[Ce(C2H4O2)(OH)(H2O)7]³⁺(aq) + C2H3O2⁻(aq) ⇌ [Ce(C2H3O2)2(H2O)6]²⁺(aq) + 2 H2O, ligand, in any protonation state: acetate; r2SCAN-D4/SMD//B3LYP-D4 with no outer waters (remark: the same calculation in ωB97M-V/SMD missed its lab check; the method's mean absolute error on like measurements is 10.1 log units); log K for binding at 25 °C: 16.6
Hf (P63/mmc), Cl trapped at a vacancy, vacancies in equilibrium, under 1 bar each of HCl and H2, if no compound forms; PBEsol on rescaled r2SCAN geometries (remark: not checked against measurements); log10 of the equilibrium concentration of dissolved Cl in atoms per host atom at 100 °C: -24.5; log10 of the equilibrium concentration of dissolved Cl in atoms per host atom at 400 °C: -15.4; log10 of the equilibrium concentration of dissolved Cl in atoms per host atom at 800 °C: -11.1
the aqueous conversion of [Zn(C3H4N2)2(OH)(H2O)]⁺ (distorted tetrahedral, singlet, ligand bound by 2 ring N, protonated at ring N ×2) to [Zn(C3H4N2)2(OH)(H2O)2]⁺ (trigonal bipyramidal, singlet, ligand bound by 2 ring N, protonated at ring N ×2), balanced by liquid water; ligand, in any protonation state: imidazole; PBE0-D3(BJ)/SMD//B3LYP-D4 with no outer waters (remark: not checked against measurements); standard Gibbs free energy change at 25 °C: 16.1 kJ/mol
Sn-doped antipolar orthorhombic Pbca ZrO2 with 6.25% of the cation sites occupied by Sn, 0% biaxial strain relative to the polar phase's (001) plane, lowest-energy orientation for this phase, one Zr30Sn2O64 SQS cell; r2SCAN+rVV10; mean Bader charge on Sn atoms: 2.60 e; mean Bader charge on Zr atoms: 2.69 e; mean Bader charge on O atoms: -1.34 e
Cd-doped wurtzite ZnS with Cd on 16.7% of cation sites, fully relaxed, one Zn40Cd8S48 SQS, uniform switching through the layered hexagonal (P6_3/mmc) structure; r2SCAN+rVV10 (remark: this method missed its lab check; real films switch at far lower fields); ideal coercive field from the steepest point of the switching energy profile, forward: 33.3 MV/cm; intrinsic coercive field for backward switching, from the steepest slope of the energy path: 33.3 MV/cm
Te_S–V_S complex with both defects in the same S plane of free-standing monolayer 2H-WS2; hybrid DFT (HSE06) (remark: such sites, shapes and spins missed their lab check); M_tot (spin only, q = 0): 0.0 Bohr magnetons; d(Te–W) to the nearest neighbour at q = 0: 2.70 Å; Bader (QTAIM) charge of the Te atom, q = 0: -0.21 e; M_tot (spin only, q = -1): 1 Bohr magnetons; d(Te–W) to the nearest neighbour at q = -1: 2.71 Å; Bader (QTAIM) charge of the Te atom, q = -1: -0.26 e
Ag(111) (clean surface), ordered monolayer of the alkyne C20H38 (R-C≡CH → RCC* + ½ H2, R = octadecyl), 3.97 × 10¹⁴ molecules/cm², 2 per cell; rev-vdW-DF2 (remark: this kind of calculation missed its lab check); SAM thickness (uncoated surface's top atom to molecules' top atom, H atoms excluded): 17.9 Å
(0001) face of beta-Si3N4 carrying 6.0 OH sites and 6.0 NH sites per nm², band of the O-H stretch of hydrogen-bonded OH bonded to Si (the lower in wavenumber of 2 such; one mode per cell) at the reacting site after the step O-H* + Hf(NMe2)4 → O-Hf(NMe2)3* + HNMe2, simulation cell of 1.5 nm²; DFT-PBEsol (remark: such values missed their lab check in r2SCAN+rVV10; the product may have lower forms); harmonic normal-mode frequency: 3110 cm-1
the aqueous cleavage of the Si-N bond of Si(NH2)2(OH)-N(SiH3)2 (a cluster model of silicon nitride) by HF with H3PO4, 3 further explicit waters, etchant at 1 mol/L, its parts already together, associative path; LC-ωPBE-D3(BJ)/SMD//B3LYP-D4 (remark: this method missed its lab check; in ωB97M-V/SMD it lies below a neighboring minimum, so is no barrier from that side); ΔG_TS1 relative to the sum of the isolated reactants (Si–O bond making, T = 25 °C): -4.0 kJ/mol
amorphous indium gallium zinc oxide with an atomic ratio of In:Ga:Zn = 2:1:1, O atom (of a hydroxyl; neighbours Zn at 2.08 Å (which has 4 O), In at 2.17 Å (6 O), Zn at 2.21 Å (6 O); H at 0.972 Å; 0.97 Å from the defect) at interstitial H (charge +1; as a hydroxyl; nearest metals Zn at 2.5 Å, In at 2.6 Å, Zn at 2.7 Å, Ga at 2.9 Å and Zn at 2.9 Å); LAK with a full core hole on r2SCAN geometries (remark: such values missed their lab check; a learned potential made the glass; includes a lasting rearrangement of the glass); change in oxygen K-edge X-ray absorption onset energy from that of the same atom without the defect: 1.50 eV; O K-edge XANES centroid shift (same atom, with defect minus without): 0.84 eV
Ir(111)-(2×2)-O (θ = 1/4, fcc sites), Ru atom (in C7H9Ru; bonded to 5 C, and to O and 3 Ir of the surface) of the adsorbed product of the step Ru(EtCp)2 → Ru(EtCp)* + EtCp*, surface concentration Γ = 0.98 nm⁻²; r2SCAN+rVV10 (remark: the product may have lower forms); smallest bonded Ru–C distance: 2.18 Å; d_max(Ru–C): 2.21 Å; distance from adsorbate Ru to the bonded surface O atom: 2.01 Å; closest Ru–Ir contact distance to the surface: 2.58 Å; longest Ru–Ir(surf) bond length: 2.63 Å; height relative to the topmost heavy atom of the surface before adsorption: 0.8 Å
initially bare Au(111), after adsorbing 3.4 F per nm², 0.87 nm² cell; r2SCAN+rVV10 (remark: from a provisional projection); pre-modification mean ICOHP of the Au-Au back bonds that survive, at surface Au that becomes bonded to 1 added F: -0.68 eV; average back-bond ICOHP to Au after surface modification (unbroken bonds, surface Au with 1 added F): -0.66 eV
c-boron nitride, interstitial Cr (Cr_i) diffusion, path: the lowest for long-range travel, charge 0; DFT (r2SCAN) (remark: not checked against measurements); activation energy for migration: 4.24 eV; ΔVm (> 0 if the migration barrier rises under compression): 2.7 Å3; strain derivative of the migration barrier for biaxial strain in the (001) plane (tensile positive), minimum over orientations: -287 meV/%; strain derivative of the migration barrier for biaxial strain in the (001) plane (tensile positive), maximum over orientations: -9 meV/%; lower limit over orientations of the slope of hopping barrier versus tensile strain, uniaxial loading along [110]: -308 meV/%; largest (most positive) strain coefficient of the migration energy among orientations, under uniaxial tension along [110]: 299 meV/%
amorphous In-Ga-Zn oxide (In:Ga:Zn = 1:2:1), Zn atom (bonded to 5 O; 3.54 Å from the defect) at an O vacancy holding one H (charge +1; as H on metal; the missing O was bonded to 1 In and 2 Ga; nearest metals Ga at 1.7 Å, In at 2.7 Å, Ga at 2.9 Å, Ga at 3.0 Å and Zn at 3.1 Å); DFT (r2SCAN) (remark: not checked against measurements; a learned potential made the glass; without the cell's charged background, about 0.2 eV higher per unit of positive charge; with the core hole its sign may differ); initial-state Zn 1s core-level binding energy shift relative to the Zn average in the defect-free film: -0.61 eV; change in the atom's initial-state Zn 1s binding energy on introducing the defect: -0.30 eV
indium gallium oxide (amorphous, 1 In per 5 Ga), O atom (bonded to 3 Ga; 2.88 Å from the defect) at an O vacancy holding one H (charge +1; as H on metal; the missing O was bonded to 3 Ga; nearest metals Ga at 1.7 Å, Ga at 2.1 Å, Ga at 2.2 Å, Ga at 3.4 Å and Ga at 3.6 Å); LAK on r2SCAN geometries (remark: such values missed their lab check; a learned potential made the glass; the structure isn't a minimum in HSE06); ¹⁷O C_Q: 6.58 MHz
amorphous indium gallium zinc oxide with an atomic ratio of In:Ga:Zn = 1:3:6, O atom (bonded to 1 In, 1 Ga and 1 Zn; 2.86 Å from the defect) at interstitial H (charge -1; as a hydroxyl; nearest metals Zn at 2.4 Å, In at 2.6 Å, Ga at 2.6 Å, Ga at 2.6 Å and Zn at 2.7 Å); HSE06 on r2SCAN geometries (remark: such values missed their lab check; a learned potential made the glass; metals trap two of the electrons, and in HSE06 such forms are almost never as stable as charge +1); ¹⁷O C_Q: 3.77 MHz
a-HfO2 functionalized with OH at 6.7 groups/nm², Cl atom (bonded to Si, and to Hf of the surface; one of 2 alike) of intact adsorbed SiMe2Cl2, surface concentration Γ = 0.84 nm⁻²; PBEsol ΔSCF on r2SCAN+rVV10 geometries (remark: not checked against measurements; one small patch, and a learned potential made the glass; at best metastable, as a reacted form is lower; a bond of the surface opens); core-level Cl 2p3/2 binding-energy shift (relative to Cl bonded to Si in gaseous SiMe2Cl2): -2.88 eV
Ni2Al3 (P-3m1), Br trapped at a vacancy of Al, the lowest of the inequivalent Al sites, Br next to 5 Ni and 3 Al; DFT (r2SCAN); nearest Br–Ni separation: 2.36 Å; nearest Br–Al separation: 2.79 Å; distance from Br to the nearest ideal Al lattice site (vacant): 0.18 Å
3C-SiC (F-43m), vacancy of Si next to interstitial H, in its lowest form at each charge; hybrid DFT (HSE06) (remark: the spin is unsure; not checked against measurements); lowest eigenvalue of the elastic dipole tensor in charge state -1, with the Fermi level at the VBM (positive for lattice expansion): 3.1 eV; intermediate principal value of the elastic dipole tensor (positive = expansive) for charge state -1, Fermi level at the VBM: 3.1 eV; maximum eigenvalue of the elastic dipole tensor Pij for q = -1 and EF = E_VBM (positive = expansive): 7.0 eV
Nb substituting for one Ti atom 4.2 Å below the (100) surface of TiN; r2SCAN+rVV10 on rescaled rev-vdW-DF2 geometries (remark: the same calculation in rev-vdW-DF2 missed its lab check on pure metals; run without spin, though it may be magnetic); ΔE_sub (Nb from Nb(s), Ti to Ti(s)): 1.66 eV
interstitial F in amorphous In-Ga-Zn oxide (In:Ga:Zn = 3:1:1), mean over sites; DFT (r2SCAN) (remark: a learned potential made the glass; not checked against measurements; a lower hop is often missed; one hop doesn't show how mobile it is); lowest single-hop migration barrier of F, charge -1: 0.87 eV
ZnTe (F-43m) with In on 1.56% of the Zn sites (2.8×10²⁰ cm⁻³), periodic array of neutral dopants, at the undoped r2SCAN+rVV10 lattice, no spin-orbit coupling; DFT (r2SCAN) (remark: not checked against measurements; its carriers are neither clearly free nor bound); computed mean height above the valence band edge of the majority-spin impurity band in the forbidden gap: 1.76 eV; computed in-gap impurity band minimum above the VBM (majority spin): 1.52 eV; computed in-gap IB maximum, E_max − Ev (majority spin): 1.82 eV; majority-spin in-gap impurity band (IB) filling factor: 94 %; in-gap IB weight on In (majority spin, ↑): 35 %; contribution of the atoms neighboring In to the majority-spin in-gap impurity band: 47 %
Si2H6* → SiH3SiH2* + H* on F-precovered, Si-terminated Mo3Si(110) (17.7 F/nm²), A = 1.35 nm²; r2SCAN+rVV10//rev-vdW-DF2 (remark: not checked against measurements; the surface itself rearranges; it may split as it lands; the layer rearranges into a higher form than its reference, and a lower one may exist; an adsorbed state may be short-lived); ΔE_rxn (species adsorbed separately): 1.80 eV
Si(100)-(2×1), with one F on each dimer atom, one impact of a neutral 15 eV Ar atom, incident along the normal, aimed at a point 0.1 Å from the middle of the widest gap between the top atoms, on a line that passes 1.89 Å from Si 1.2 Å below the top and 0.15 Å from Si 2.5 Å below the top, slab at 0 K; r2SCAN molecular dynamics (remark: one trajectory, not a mean); largest depth attained by Ar along the inward normal from the uppermost host atom (negative above it): 1.17 Å; shortest distance reached between the projectile and any fluorine atom: 2.72 Å; shortest distance reached between the projectile and any silicon atom: 1.86 Å; maximum Si recoil energy in the slab: 2.88 eV; maximum F recoil energy in the slab: 0.32 eV